With r2SCAN, we obtain for migration of the He interstitial in zinc-blende GaP (charge state 0) a migration energy for three-dimensional diffusion of 0.78 eV.
With r²SCAN+rVV10, we obtain for NaBr·2H$_2$O (001) (P2$_1$/c) (Na termination above H) a Δz of surface Na (positive away from the slab center) of -1.49 Å.